DFT results

ZnScInTe3 [Pnma] was studied in r²SCAN+rVV10 shifted to the HSE06 gap, where its calculated E_onset − E_g equals 0.44 eV, its direct absorption edge (α = 10 μm⁻¹) equals 2.11 eV, its coefficient of direct absorption for 589 nm light equals 9.7 per μm and its ideal solar conversion efficiency of a 0.5 micron thick PV cell without phonon-assisted absorption equals 21.6 %.

NpCsSe2F [P2_1/m, No. 11] was studied in r²SCAN+rVV10 shifted to the HSE06 gap, where its calculated E_onset − E_g equals 0.31 eV, its direct absorption edge (α = 10 μm⁻¹) equals 3.16 eV, its coefficient of direct absorption for 589 nm light equals 0.00 per μm and its ideal solar conversion efficiency of a 0.5 micron thick PV cell without phonon-assisted absorption equals 14.4 %.

Within r²SCAN+rVV10 shifted to the HSE06 gap, IrSHSe [P3m1, No. 156] is found to have a calculated E_onset − E_g of 0.27 eV, a direct absorption edge (α = 10 μm⁻¹) of 2.80 eV, a coefficient of direct absorption for 589 nm light of 0.00 per μm and an ideal solar conversion efficiency of a 0.5 micron thick PV cell without phonon-assisted absorption of 8.9 %.

Within r²SCAN+U+rVV10 shifted to the HSE06 gap, MoCl4 [P-31m, No. 162] is found to have a calculated E_onset − E_g of 0.23 eV, a direct absorption edge (α = 10 μm⁻¹) of 2.71 eV, a coefficient of direct absorption for 589 nm light of 3.2 per μm and an ideal solar conversion efficiency of a 0.5 micron thick PV cell without phonon-assisted absorption of 23.3 %.

Within r²SCAN shifted to the HSE06 gap, Pu3TlK2O12 [R-3m, No. 166] is found to have a calculated E_onset − E_g of 0.32 eV, a direct absorption edge (α = 10 μm⁻¹) of 2.58 eV, a coefficient of direct absorption for 589 nm light of 0.00 per μm and an ideal solar conversion efficiency of a 0.5 micron thick PV cell without phonon-assisted absorption of 12.4 %.

Within r²SCAN shifted to the HSE06 gap, wurtzstannite ZnCu2GeS4 is found to have a calculated E_onset − E_g of 0.15 eV, a direct absorption edge (α = 10 μm⁻¹) of 2.84 eV, a coefficient of direct absorption for 589 nm light of 3.3 per μm and an ideal solar conversion efficiency of a 0.5 micron thick PV cell without phonon-assisted absorption of 23.5 %.

TlBi2CrO6 [R3] was studied in r²SCAN+U shifted to the HSE06 gap, where its calculated E_onset − E_g equals 0.33 eV, its direct absorption edge (α = 10 μm⁻¹) equals 3.47 eV, its coefficient of direct absorption for 589 nm light equals 0.00 per μm and its ideal solar conversion efficiency of a 0.5 micron thick PV cell without phonon-assisted absorption equals 10.5 %.

Co2La2O7 [I-4, No. 82] was studied in r²SCAN+U shifted to the HSE06 gap, where its calculated E_onset − E_g equals 0.15 eV, its direct absorption edge (α = 10 μm⁻¹) equals 1.39 eV, its coefficient of direct absorption for 589 nm light equals 33 per μm and its ideal solar conversion efficiency of a 0.5 micron thick PV cell without phonon-assisted absorption equals 19.5 %.

Within r²SCAN+rVV10 shifted to the HSE06 gap, C10S2Cl6 [Pc] is found to have a calculated E_onset − E_g of 0.01 eV, a direct absorption edge (α = 10 μm⁻¹) of 2.78 eV, a coefficient of direct absorption for 589 nm light of 0.00 per μm and an ideal solar conversion efficiency of a 0.5 micron thick PV cell without phonon-assisted absorption of 7.9 %.

Bi2Ca2Ba2Se [I4/mmm, No. 139] was studied in r²SCAN shifted to the HSE06 gap + SOC, where its calculated E_onset − E_g equals 0.09 eV, its direct absorption edge (α = 10 μm⁻¹) equals 1.46 eV, its coefficient of direct absorption for 589 nm light equals 30 per μm and its ideal solar conversion efficiency of a 0.5 micron thick PV cell without phonon-assisted absorption equals 13.3 %.

TiLa3Se6 [Cmc2_1, No. 36] was studied in r²SCAN+rVV10 shifted to the HSE06 gap, where its calculated E_onset − E_g equals 0.14 eV, its direct absorption edge (α = 10 μm⁻¹) equals 1.81 eV, its coefficient of direct absorption for 589 nm light equals 4.8 per μm and its ideal solar conversion efficiency of a 0.5 micron thick PV cell without phonon-assisted absorption equals 23.9 %.

Within r²SCAN shifted to the HSE06 gap, FeBa3N3 [P6_3/m, No. 176] is found to have a calculated E_onset − E_g of 0.18 eV, a direct absorption edge (α = 10 μm⁻¹) of 0.85 eV, a coefficient of direct absorption for 589 nm light of 13 per μm and an ideal solar conversion efficiency of a 0.5 micron thick PV cell without phonon-assisted absorption of 4.2 %.

TiS2 [R-3m, No. 166] was studied in r²SCAN+rVV10 shifted to the HSE06 gap, where its calculated E_onset − E_g equals 0.59 eV, its direct absorption edge (α = 10 μm⁻¹) equals 1.23 eV, its coefficient of direct absorption for 589 nm light equals 23 per μm and its ideal solar conversion efficiency of a 0.5 micron thick PV cell without phonon-assisted absorption equals 10.9 %.

Within r²SCAN+rVV10 shifted to the HSE06 gap, Sn2SiS4 [Cm, No. 8] is found to have a calculated E_onset − E_g of 0.99 eV, a direct absorption edge (α = 10 μm⁻¹) of 2.65 eV, a coefficient of direct absorption for 589 nm light of 0.00 per μm and an ideal solar conversion efficiency of a 0.5 micron thick PV cell without phonon-assisted absorption of 7.9 %.

V4Al2O9 [C2/c, No. 15] was studied in r²SCAN+U shifted to the HSE06 gap, where its calculated E_onset − E_g equals 0.01 eV, its direct absorption edge (α = 10 μm⁻¹) equals 2.67 eV, its coefficient of direct absorption for 589 nm light equals 0.00 per μm and its ideal solar conversion efficiency of a 0.5 micron thick PV cell without phonon-assisted absorption equals 15.6 %.

Within r²SCAN shifted to the HSE06 gap, SnScCuSe3 [Cmcm, No. 63] is found to have a calculated E_onset − E_g of 0.59 eV, a direct absorption edge (α = 10 μm⁻¹) of 2.43 eV, a coefficient of direct absorption for 589 nm light of 3.5 per μm and an ideal solar conversion efficiency of a 0.5 micron thick PV cell without phonon-assisted absorption of 16.1 %.

Within r²SCAN shifted to the HSE06 gap, Rb3TcN3 [P21/c] is found to have a calculated E_onset − E_g of 0.22 eV, a direct absorption edge (α = 10 μm⁻¹) of 2.92 eV, a coefficient of direct absorption for 589 nm light of 0.00 per μm and an ideal solar conversion efficiency of a 0.5 micron thick PV cell without phonon-assisted absorption of 11.4 %.

TaPaMn2O8 [Imm2, No. 44] was studied in r²SCAN+U shifted to the HSE06 gap, where its calculated E_onset − E_g equals 0.14 eV, its direct absorption edge (α = 10 μm⁻¹) equals 2.02 eV, its coefficient of direct absorption for 589 nm light equals 22 per μm and its ideal solar conversion efficiency of a 0.5 micron thick PV cell without phonon-assisted absorption equals 22.3 %.

C20H14N2O2 [P2_1/c, No. 14] was studied in r²SCAN+rVV10 shifted to the HSE06 gap, where its calculated E_onset − E_g equals 0.33 eV, its direct absorption edge (α = 10 μm⁻¹) equals 2.55 eV, its coefficient of direct absorption for 589 nm light equals 0.00 per μm and its ideal solar conversion efficiency of a 0.5 micron thick PV cell without phonon-assisted absorption equals 9.1 %.

RbPa2Br8 [P-1] was studied in r²SCAN+rVV10 shifted to the HSE06 gap, where its calculated E_onset − E_g equals 0.02 eV, its direct absorption edge (α = 10 μm⁻¹) equals 0.81 eV, its coefficient of direct absorption for 589 nm light equals 1.5 per μm and its ideal solar conversion efficiency of a 0.5 micron thick PV cell without phonon-assisted absorption equals 22.7 %.

NaIBr3 [P-1, No. 2] was studied in r²SCAN+rVV10 shifted to the HSE06 gap, where its calculated E_onset − E_g equals 0.16 eV, its direct absorption edge (α = 10 μm⁻¹) equals 2.88 eV, its coefficient of direct absorption for 589 nm light equals 0.00 per μm and its ideal solar conversion efficiency of a 0.5 micron thick PV cell without phonon-assisted absorption equals 8.1 %.

Within r²SCAN+rVV10 shifted to the HSE06 gap, Pb2BaSe3 [Immm, No. 71] is found to have a calculated E_onset − E_g of 0.13 eV, a direct absorption edge (α = 10 μm⁻¹) of 2.18 eV, a coefficient of direct absorption for 589 nm light of 2.2 per μm and an ideal solar conversion efficiency of a 0.5 micron thick PV cell without phonon-assisted absorption of 19.7 %.

Within r²SCAN+U shifted to the HSE06 gap, VTaInO6 [C2/c, No. 15] is found to have a calculated E_onset − E_g of 0.01 eV, a direct absorption edge (α = 10 μm⁻¹) of 4.46 eV, a coefficient of direct absorption for 589 nm light of 0.00 per μm and an ideal solar conversion efficiency of a 0.5 micron thick PV cell without phonon-assisted absorption of 8.7 %.

Within r²SCAN shifted to the HSE06 gap + SOC, Cd3Te2S [P3m1, No. 156] is found to have a calculated E_onset − E_g of 0.01 eV, a direct absorption edge (α = 10 μm⁻¹) of 2.86 eV, a coefficient of direct absorption for 589 nm light of 5.4 per μm and an ideal solar conversion efficiency of a 0.5 micron thick PV cell without phonon-assisted absorption of 20.0 %.

AgYSe2 [P2_12_12_1, No. 19] was studied in r²SCAN shifted to the HSE06 gap, where its calculated E_onset − E_g equals 0.64 eV, its direct absorption edge (α = 10 μm⁻¹) equals 3.01 eV, its coefficient of direct absorption for 589 nm light equals 0.033 per μm and its ideal solar conversion efficiency of a 0.5 micron thick PV cell without phonon-assisted absorption equals 9.1 %.

Within r²SCAN shifted to the HSE06 gap, Zr3Cd3AgF20 [P6_3/m, No. 176] is found to have a calculated E_onset − E_g of 0.00 eV, a direct absorption edge (α = 10 μm⁻¹) of 2.85 eV, a coefficient of direct absorption for 589 nm light of 0.00 per μm and an ideal solar conversion efficiency of a 0.5 micron thick PV cell without phonon-assisted absorption of 6.4 %.

Within r²SCAN+rVV10 shifted to the HSE06 gap, KTl2Sn2Br7 [Imm2] is found to have a calculated E_onset − E_g of 0.01 eV, a direct absorption edge (α = 10 μm⁻¹) of 2.46 eV, a coefficient of direct absorption for 589 nm light of 0.00 per μm and an ideal solar conversion efficiency of a 0.5 micron thick PV cell without phonon-assisted absorption of 17.1 %.

Within r²SCAN shifted to the HSE06 gap, ZrCu2TeSe2 [C2/m, No. 12] is found to have a calculated E_onset − E_g of 0.31 eV, a direct absorption edge (α = 10 μm⁻¹) of 1.51 eV, a coefficient of direct absorption for 589 nm light of 21 per μm and an ideal solar conversion efficiency of a 0.5 micron thick PV cell without phonon-assisted absorption of 13.0 %.

Within r²SCAN shifted to the HSE06 gap, HfCu2Bi2O4S2 [I4/mmm, No. 139] is found to have a calculated E_onset − E_g of 0.41 eV, a direct absorption edge (α = 10 μm⁻¹) of 2.62 eV, a coefficient of direct absorption for 589 nm light of 2.0 per μm and an ideal solar conversion efficiency of a 0.5 micron thick PV cell without phonon-assisted absorption of 18.1 %.

Mn2C3O9 [P1, No. 1] was studied in r²SCAN+U shifted to the HSE06 gap, where its calculated E_onset − E_g equals 0.03 eV, its direct absorption edge (α = 10 μm⁻¹) equals 2.44 eV, its coefficient of direct absorption for 589 nm light equals 0.00 per μm and its ideal solar conversion efficiency of a 0.5 micron thick PV cell without phonon-assisted absorption equals 14.0 %.

TaO2I [Cmcm] was studied in r²SCAN+rVV10 shifted to the HSE06 gap, where its calculated E_onset − E_g equals 0.49 eV, its direct absorption edge (α = 10 μm⁻¹) equals 2.27 eV, its coefficient of direct absorption for 589 nm light equals 6.9 per μm and its ideal solar conversion efficiency of a 0.5 micron thick PV cell without phonon-assisted absorption equals 16.6 %.

Within r²SCAN shifted to the HSE06 gap, HgAg2SiSe2S2 [Fmm2, No. 42] is found to have a calculated E_onset − E_g of 0.27 eV, a direct absorption edge (α = 10 μm⁻¹) of 2.43 eV, a coefficient of direct absorption for 589 nm light of 5.7 per μm and an ideal solar conversion efficiency of a 0.5 micron thick PV cell without phonon-assisted absorption of 23.7 %.